First-principles data

When amorphous Ru36Mo24N40 (melt-quenched) is calculated with LDA on PBEsol geometries (remark: some light atoms bonded to each other; not fully relaxed; a learned potential made the glass), the g(E_F) is 0.59 states/(eV atom).
When interstitial vanadium (V, which isn't a vacancy) in zinc-blende GaAs [F-43m] (in the lowest form on its migration path) is calculated with GGA-PBEsol (remark: the same calculation in r2SCAN missed its lab check), the one third of the trace of the isotropic elastic dipole tensor, Tr(P)/3, in the +2 charge state with the Fermi energy at the valence-band edge (positive if the defect expands the lattice) is 4.9 eV.
We ran r2SCAN+rVV10//rev-vdW-DF2 on the reaction AlH2(hfac)* → AlH(hfac)* + H* on Al/Cu-terminated η2-CuAl(001) (axes b < c < a) (hfac: hexafluoroacetylacetonate) (remark: this method puts whole depositions too far uphill) and found that its reaction energy with each species adsorbed separately is 0.11 eV.
We ran HISS on the (Hᵢ + N_O) complex in monoclinic gallium(III) oxide (on O bonded to 3 Ga at 1.91 Å on average, magnetization 1 μB per cell at charge +3 and 0 μB per cell at charge +2, not the lowest-energy form at charge +2) (remark: the pair isn't bound at some charges; such values missed their lab check) and found that its free-to-bound emission linewidth at 0 K (electron capture in charge state +3) is 0.52 eV.
We ran binary-encounter-Bethe (BEB) theory on G0W0 levels//ωB97X-D3(BJ) on gaseous i-Si4H10 (name: isotetrasilane) (remark: not checked against measurements) and found that its electron-impact total ionization cross section (TICS) at 12 eV is 0.780 Å², its electron-impact total ionization cross section (TICS) at 15 eV is 3.68 Å², its electron-impact total ionization cross section (TICS) at 20 eV is 8.69 Å², its electron-impact total ionization cross section (TICS) at 30 eV is 14.9 Å², its electron-impact total ionization cross section (TICS) at 50 eV is 18.3 Å² and its electron-impact total ionization cross section (TICS) at 70 eV is 18.1 Å².
When a struck Al lattice atom in aluminium fluoride (α-AlF₃ structure, struck atom bonded to 6 F, 176-atom cell, T = 0 K, recoil about 3° off [112̄0] and 38° off the nearest bond vector, passing 0.2 Å from the Al atom 4.8 Å ahead, one 61.6 eV recoil run) is calculated with r2SCAN molecular dynamics, the potential energy increase ΔU with respect to the ideal lattice after 36.44 fs is 30.68 eV, the potential energy increase ΔU with respect to the ideal lattice after 53.77 fs is 37.27 eV, the potential energy increase ΔU with respect to the ideal lattice after 81.64 fs is 39.45 eV, the potential energy increase ΔU with respect to the ideal lattice after 121.73 fs is 35.95 eV, the potential energy increase ΔU with respect to the ideal lattice after 180.29 fs is 31.24 eV and the potential energy increase ΔU with respect to the ideal lattice after 272.61 fs is 26.62 eV.
When B migration by the interstitial mechanism in Ti2N [P42/mnm] (at the highest saddle for diffusion along [001], B next to 4 Ti and 4 N) is calculated with r²SCAN, the partial charge on boron from Bader analysis is -1.55 e and the boron atomic volume V from Bader partitioning is 13.3 Å3.
We ran r²SCAN on the 12 non-hydroxyl O atoms (those within 4 Å of the defect) at interstitial H (charge -1; as a hydroxyl; nearest metals Ga at 2.4 Å, In at 2.8 Å, Zn at 2.9 Å, Zn at 3.0 Å and Ga at 3.6 Å) in amorphous indium gallium zinc oxide with an atomic ratio of In:Ga:Zn = 3:2:1 (remark: not checked against measurements; a learned potential made the glass; it may ionize in a larger cell; metals trap two of the electrons, and in HSE06 such forms are almost never as stable as charge +1; includes a lasting rearrangement of the glass; without the cell's charged background, about 0.2 eV higher per unit of positive charge) and found that its average initial-state O 1s core-level binding energy shift relative to the same atoms in the defect-free structure is -0.02 eV.
When the recoil ejection of F from the surface of fluorinated monoclinic ZrO2(-111), with 18.0 F per nm² (kick along the outward normal to the F atom, which has 1 F-Zr bond to the surface and is outermost, 1.33 nm² cell at 0 K) is calculated with r2SCAN molecular dynamics (remark: not checked against measurements), the recoil energy at the ejection threshold is 7.08 eV and the threshold recoil energy as a multiple of the removal energy without relaxation is 1.07.
When a Zn atom (neighbours O at 1.90, 1.94 and 2.07 Å; H at 1.74 Å; nearest metal Ga at 3.18 Å; 1.74 Å from the defect) at an O vacancy holding one H (charge +1; as H on metal; the missing O was bonded to 1 In, 1 Ga and 1 Zn; nearest metals Zn at 1.8 Å, In at 2.0 Å, Ga at 2.5 Å, Ga at 3.3 Å and In at 3.7 Å) in a-InGaZnO₄ obtained at a quenching rate of 3 K ps⁻¹ is calculated with r²SCAN (remark: not checked against measurements; a learned potential made the glass; without the cell's charged background, about 0.2 eV higher per unit of positive charge; with the core hole its sign may differ), the initial-state zinc 1s core-electron binding energy minus its mean value in the film without defects is 0.80 eV and the Zn 1s binding energy shift in the initial-state approximation, relative to the same atom without the defect is 0.72 eV.
We ran RPBE//rev-vdW-DF2 on the reaction CF4* → CF3* + F* on Ir(100) (remark: not checked against measurements) and found that its reaction energy with each species adsorbed separately is 0.09 eV.
When an In atom (neighbours O at 2.09, 2.13, 2.20, 2.25, 2.27 and 2.32 Å; nearest metal Zn at 2.95 Å) in amorphous In-Zn oxide (In:Zn = 1:2) (defect-free, quenched sample 5) is calculated with LAK ΔSCF on r2SCAN geometries (remark: not checked against measurements; a learned potential made the glass), the ΔBE(In 3d) relative to the In mean in the defect-free film is -0.19 eV.
We ran r²SCAN on the (Fᵢ + Si_Ga) complex in gallium(III) nitride (charge 0, Cs symmetry, local vibrational mode: the 4th highest of 10 found about its light atoms, mostly of atoms other than the defect's Si and F) (remark: further local modes may be missing; may lie within the host's longitudinal optical band) and found that its harmonic vibrational frequency is 779 cm^-1 and its harmonic frequency with the defect's ²⁸Si replaced by ³⁰Si is 778 cm^-1.
When Ca/Sn co-substituted GaN in the layered hexagonal phase, kept flat, with cation-site fractions of 25% and 25%, respectively (fully relaxed, single Ga₂₄Ca₁₂Sn₁₂N₄₈ SQS) is calculated with LDA (remark: not checked against measurements), the relative energy (wurtzite phase = 0) is 212.9 meV per formula unit.
When the reaction Ti(N(CH3)2)2Cl2* → Ti(N(CH3)2)Cl2* + N(CH3)2* on Si/Ti-terminated C54-TiSi2(131) (axes a < b < c) is calculated with rev-vdW-DF2 (remark: this method missed its lab check; it probably has a faster way to split), the intrinsic activation energy of the surface step, from the adsorbed reactant is 0.45 eV and the transition-state energy referenced to the vapour-phase reactant is -2.84 eV.
We ran HSE06 on indium vacancy near the Al₂O₃/In₀.₅Ga₀.₅As(110) interface (2.6 Å deep in In₀.₅Ga₀.₅As at the lower interface 2, In₀.₅Ga₀.₅As(110)/Al₂O₃, 4 As neighbours) (remark: one site in one model; includes a wider rearrangement of the stack; the carrier is trapped on other atoms nearby; the defect moves or rebonds away from this site; not converged with the cell's size; a charge may be bound only by the small cell; an unsure charge correction; this method missed its lab check) and found that its effective U for charge state -2 is -0.51 eV.